Computed values

[r2SCAN+rVV10] CF4 on the Ge(100)-(2×1):H surface, one H on every dimer atom, coverage 0.78 per nm², intact: deformation energy of the surface = 0.00 eV, deformation energy of the adsorbate = 0.00 eV, interaction energy of the deformed adsorbate and surface = -0.19 eV, nonlocal dispersion term of the adsorption energy = -0.15 eV, zero-point energy change on adsorption = 0.01 eV, highest harmonic wavenumber of the adsorbate = 1233 cm-1